Calculated properties

With DFT (PBEsol), we obtain for Ni$_{9}$FeMn$_{2}$ in No. 65 (-1% biaxial strain in the (001) plane) a first-shell Ni bond distance (max.) of 2.493 Å and a perpendicular strain ε$_{⊥}$ along the (001) normal of 1.083 %.
With DFT (PBEsol), we obtain for NiPdPtCo in No. 6 (+1% biaxial strain in the (001) plane) a first-shell Ni bond distance (max.) of 2.778 Å and a perpendicular strain ε$_{⊥}$ along the (001) normal of -1.207 %.
With DFT (PBEsol), we obtain for orthorhombic NiGe in No. 62 (+1% biaxial strain in the (001) plane) a first-shell Ni bond distance (max.) of 2.777 Å and a perpendicular strain ε$_{⊥}$ along the (001) normal of -1.165 %.
With DFT (PBEsol), we obtain for Sn$_{2}$Ag$_{3}$Ni$_{3}$ in No. 38 a first-shell Ni bond distance (max.) of 3.070 Å.
With DFT (PBEsol), we obtain for NiFeB$_{2}$ in No. 31 (+1% biaxial strain in the (001) plane) a first-shell Ni bond distance (max.) of 2.195 Å and a perpendicular strain ε$_{⊥}$ along the (001) normal of -0.786 %.
Calculations on PdNi5Sn2 in Pmm2 with DFT (PBE) yield a first-shell Ni bond distance (max.) of 2.895 Å.
With DFT (PBE), we obtain for MnP-type NiSi in No. 62 (-1% uniaxial strain along [010]) a first-shell Ni bond distance (max.) of 2.701 Å and a mean lateral strain ε$_{lat}$ of 0.426 %.
Calculations on NiAl2 in C2/m (-2.25% biaxial strain in the (001) plane) with DFT (PBEsol) yield a first-shell Ni bond distance (max.) of 2.828 Å and a perpendicular strain ε$_{⊥}$ along the (001) normal of 2.040 %.
Calculations on NiTa$_{3}$Si$_{4}$ in No. 6 (-4.5% biaxial strain in the (001) plane) with DFT (PBEsol) yield a first-shell Ni bond distance (max.) of 3.245 Å and a perpendicular strain ε$_{⊥}$ along the (001) normal of 8.596 %.
Calculations on ordered NiGe$_{0.25}$Si$_{0.75}$ in No. 6 (+1.2% biaxial strain in the (010) plane) with DFT (PBE) yield a first-shell Ni bond distance (max.) of 2.821 Å and a perpendicular strain ε$_{⊥}$ along the (010) normal of -1.869 %.
With DFT (PBE), we obtain for Sn$_{3}$Hg$_{3}$Ni$_{4}$ in No. 10 (-1.5% biaxial strain in the (001) plane) a first-shell Ni bond distance (max.) of 3.041 Å and a perpendicular strain ε$_{⊥}$ along the (001) normal of 1.976 %.
With DFT (PBE), we obtain for Ni$_{5}$Co$_{4}$Fe$_{2}$Mn in No. 25 (+0.8% biaxial strain in the (001) plane) a first-shell Ni bond distance (max.) of 2.538 Å and a perpendicular strain ε$_{⊥}$ along the (001) normal of -0.959 %.
Calculations on NiPdGe$_{2}$ in No. 31 (+4.5% uniaxial strain along [001]) with DFT (PBEsol) yield a first-shell Ni bond distance (max.) of 2.951 Å and a mean lateral strain ε$_{lat}$ of -1.582 %.
Calculations on Ni$_{2}$Sr$_{3}$O$_{5}$ in No. 71 (+2.4% biaxial strain in the (100) plane) with DFT (PBE) yield a first-shell Ni bond distance (max.) of 1.972 Å and a perpendicular strain ε$_{⊥}$ along the (100) normal of -1.437 %.
With DFT (PBEsol), we obtain for Ni$_{5}$Ge$_{3}$ in No. 15 (+2% uniaxial strain along [001]) a first-shell Ni bond distance (max.) of 2.823 Å and a mean lateral strain ε$_{lat}$ of -0.613 %.
With DFT (PBEsol), we obtain for Ti2WNiSi4 in Pm (-2% biaxial strain in the (100) plane) a first-shell Ni bond distance (max.) of 2.955 Å and a perpendicular strain ε$_{⊥}$ along the (100) normal of 2.725 %.
With DFT (PBEsol), we obtain for Sn$_{2}$NiAg$_{5}$ in No. 6 (+3.6% biaxial strain in the (100) plane) a first-shell Ni bond distance (max.) of 3.342 Å and a perpendicular strain ε$_{⊥}$ along the (100) normal of -3.640 %.
Calculations on ZnNiZr$_{2}$Ge$_{2}$ in No. 71 with DFT (PBEsol) yield a first-shell Ni bond distance (max.) of 2.987 Å.
Calculations on marcasite-type NiSb$_{2}$ (+1.2% biaxial strain in the (001) plane) with DFT (PBE) yield a first-shell Ni bond distance (max.) of 2.601 Å and a perpendicular strain ε$_{⊥}$ along the (001) normal of -1.133 %.
With DFT (r2SCAN), we obtain for Ni$_{4}$B$_{3}$ in No. 62 a first-shell Ni bond distance (max.) of 2.607 Å.
With DFT (r2SCAN), we obtain for Ni$_{2}$Co$_{3}$Si$_{10}$ in No. 71 a first-shell Ni bond distance (max.) of 2.357 Å.
Calculations on Pd2Ni6GeSi7 in Pm (-0.75% uniaxial strain along [010]) with DFT (PBEsol) yield a first-shell Ni bond distance (max.) of 2.839 Å and a mean lateral strain ε$_{lat}$ of 0.289 %.
Calculations on ordered NiCl$_{1.5}$Br$_{0.5}$ in No. 12 (+3% biaxial strain in the (001) plane) with rev-vdW-DF2 yield a first-shell Ni bond distance (max.) of 2.531 Å and a perpendicular strain ε$_{⊥}$ along the (001) normal of -2.119 %.
Calculations on NiCoSi$_{2}$ in No. 26 (-0.8% biaxial strain in the (001) plane) with DFT (PBEsol) yield a first-shell Ni bond distance (max.) of 2.698 Å and a perpendicular strain ε$_{⊥}$ along the (001) normal of 0.768 %.